{"formula": "Ta10Ge7", "sg": "No. 162", "case": "tin-for-germanium substitution (6-fold site), 1-in-14 replacement", "xc": "GGA-PBEsol", "density of states within about 0.4 eV of the Fermi energy [states/eV per atom]": 0.494}
{"formula": "Ca4AlSn3", "sg": "C2/c", "case": "Na substituting for Ca, 1 in 16", "xc": "LDA", "remark": "doubtful", "density of states within about 0.4 eV of the Fermi energy [states/eV per atom]": 0.323}
{"formula": "Co2AgAl3", "sg": "P4/mmm", "case": "neutral Al vacancy (8-fold site), 24-atom cell", "xc": "HSE", "density of states within about 0.4 eV of the Fermi energy [states/eV per atom]": 0.174}
{"formula": "Ta3Nb2N5", "sg": "No. 187", "case": "carbon-for-nitrogen substitution (next to 6 Nb), C doping level: 20%", "xc": "AM05", "density of states within about 0.4 eV of the Fermi energy [states/eV per atom]": 0.313}
{"formula": "Zr2Sn", "sg": "Pnma", "xc": "LAK", "density of states within about 0.4 eV of the Fermi energy [states/eV per atom]": 0.770}
{"formula": "Ti5V8", "sg": "No. 166", "case": "neutral titanium vacancy defect (12-fold site), calculated in a cell of 52 atoms", "xc": "r²SCAN", "density of states within about 0.4 eV of the Fermi energy [states/eV per atom]": 1.599}
{"formula": "YIrGe", "sg": "No. 62", "xc": "r2SCAN+SOC", "density of states within about 0.4 eV of the Fermi energy [states/eV per atom]": 0.369}
{"formula": "ZrCu2Ga", "sg": "No. 225", "xc": "GGA-PBEsol", "density of states within about 0.4 eV of the Fermi energy [states/eV per atom]": 0.299}